Calculated properties

Q: What does r2SCAN give for Lu2SO2 (space group Ima2, orthorhombic) (remark: doubtful: the cell and its end members may not have kept one structure)?
A: The energy of mixing from Lu2S3 and Lu2O3 in the R-3c structure is 54.05 meV/atom.